crystal & functional & effective transverse relaxation time T2* [µs] \\
\hline
NV⁻ center in 3C-SiC with 0.53% ¹³C and 2.68% ²⁹Si under (+2, +2, +2)% strain & r2SCAN hyperfine tensors in a cluster-correlation expansion (single nuclei) & 1.13 \\